First-principles data

Crystal; Space group; Functional; Remark; Result
monoclinic Ge2Si4W3; #12; DFT-PBEsol; -; "Hill shear modulus 182.4 GPa; polycrystalline Young's modulus (Hill) 428.0 GPa"
monoclinic AsO7PSi; #4; MACE-MPA-0 (machine-learned potential); -; "Hill shear modulus 82.61 GPa; polycrystalline Young's modulus (Hill) 205.8 GPa; maximum phonon frequency at Γ (simulation cell) 1136 1/cm; formation energy referenced to the P21/c phases of SiP2O7 and SiAs2O7 3.433 meV atom⁻¹; isotropic Poisson ratio (VRH) 0.246; longitudinal wave velocity of the polycrystalline aggregate 7.955 km s⁻¹"
monoclinic Pd2S3Te; #4; MACE-MPA-0 (machine-learned potential); -; "Hill shear modulus 23.40 GPa; polycrystalline Young's modulus (Hill) 64.07 GPa; maximum phonon frequency at Γ (simulation cell) 273.2 1/cm"
TiMo3N2; Imm2; PET-MAD-S 1.6 (machine-learned potential); -; "Hill shear modulus 109.7 GPa; polycrystalline Young's modulus (Hill) 287.6 GPa"
monoclinic AsHf2Pb2Sr2; #9; PET-OMAD-S (machine-learned potential); -; "Hill shear modulus 22.56 GPa; polycrystalline Young's modulus (Hill) 58.34 GPa; maximum phonon frequency at Γ (simulation cell) 196.2 1/cm; isotropic Poisson ratio (VRH) 0.293; longitudinal wave velocity of the polycrystalline aggregate 2.959 km s⁻¹; transverse elastic wave velocity in the polycrystal 1.601 km s⁻¹"
Ti3AlO6; R3; MACE-MPA-0 (machine-learned potential); -; "Hill shear modulus 58.82 GPa; polycrystalline Young's modulus (Hill) 161.2 GPa; maximum phonon frequency at Γ (simulation cell) 612.9 1/cm; formation energy referenced to the R-3c phases of Al2O3 and Ti2O3 58.85 meV atom⁻¹; isotropic Poisson ratio (VRH) 0.370; longitudinal wave velocity of the polycrystalline aggregate 8.098 km s⁻¹"
tetragonal Bi6HfSr; #123; PET-OMat-S (machine-learned potential); -; "Hill shear modulus 6.34 GPa; polycrystalline Young's modulus (Hill) 18.21 GPa; c11 56.25 GPa; c12 42.66 GPa; c13 44.85 GPa; c33 53.55 GPa"
monoclinic Cd4S2Se3Zn; #8; PET-OMAD-S (machine-learned potential); -; "Hill shear modulus 17.95 GPa; polycrystalline Young's modulus (Hill) 48.67 GPa; maximum phonon frequency at Γ (simulation cell) 284.8 1/cm; formation energy referenced to the Cm phases of Cd4ZnS5 and Cd4ZnSe5 6.971 meV atom⁻¹; isotropic Poisson ratio (VRH) 0.356; longitudinal wave velocity of the polycrystalline aggregate 3.882 km s⁻¹"
MgZnHF3; Cmcm; DFT-PBEsol; -; "Hill shear modulus 38.15 GPa; polycrystalline Young's modulus (Hill) 99.91 GPa; isotropic Poisson ratio (VRH) 0.309; longitudinal wave velocity of the polycrystalline aggregate 6.037 km s⁻¹; transverse elastic wave velocity in the polycrystal 3.171 km s⁻¹"
cubic LuNi4Sb4Y3; #215; PET-OMat-S (machine-learned potential); -; "Hill shear modulus 60.15 GPa; polycrystalline Young's modulus (Hill) 148.4 GPa; maximum phonon frequency at Γ (simulation cell) 201.0 1/cm; formation energy referenced to the F-43m phases of LuNiSb and YNiSb 1.03 meV atom⁻¹; isotropic Poisson ratio (VRH) 0.234; longitudinal wave velocity of the polycrystalline aggregate 4.769 km s⁻¹"
Al4AsP3O16; I-4; MACE-MPA-0+D3(BJ) (machine-learned potential); -; "Hill shear modulus 20.41 GPa; polycrystalline Young's modulus (Hill) 45.26 GPa; c11 38.13 GPa; c12 -1.35 GPa; c13 13.69 GPa; c33 57.31 GPa"
tetragonal Ca2OPbSr; #123; WC; doubtful; "Hill shear modulus 45.66 GPa; polycrystalline Young's modulus (Hill) 107.2 GPa; isotropic Poisson ratio (VRH) 0.174; longitudinal wave velocity of the polycrystalline aggregate 4.611 km s⁻¹; transverse elastic wave velocity in the polycrystal 2.895 km s⁻¹; Debye temperature from elastic constants 329.8 K"
trigonal CdO2Zn; #156; r2SCAN+D4; -; "Hill shear modulus 23.68 GPa; polycrystalline Young's modulus (Hill) 66.75 GPa; c11 149.4 GPa; c12 98.22 GPa; c13 104.1 GPa; c33 208.1 GPa"
orthorhombic Ag2In2Se3Te; #42; DFT-PBEsol; -; "Hill shear modulus 14.00 GPa; polycrystalline Young's modulus (Hill) 38.51 GPa; maximum phonon frequency at Γ (simulation cell) 199.4 1/cm; formation energy referenced to the P-4m2 phases of AgInTe2 and AgInSe2 5.716 meV atom⁻¹; isotropic Poisson ratio (VRH) 0.375; longitudinal wave velocity of the polycrystalline aggregate 3.450 km s⁻¹"
Al2PAs; Cm; PET-OMat-S (machine-learned potential); -; "Hill shear modulus 42.69 GPa; polycrystalline Young's modulus (Hill) 107.4 GPa; maximum phonon frequency at Γ (simulation cell) 424.4 1/cm; isotropic Poisson ratio (VRH) 0.258; empirically predicted hardness HV 6.445 GPa; longitudinal wave velocity of the polycrystalline aggregate 6.609 km s⁻¹"
orthorhombic Al2As2In3Sb3; #44; DFT-PBE; doubtful; "Hill shear modulus 24.82 GPa; polycrystalline Young's modulus (Hill) 63.06 GPa; isotropic Poisson ratio (VRH) 0.271; empirically predicted hardness HV 3.747 GPa; longitudinal wave velocity of the polycrystalline aggregate 4.021 km s⁻¹; transverse elastic wave velocity in the polycrystal 2.255 km s⁻¹"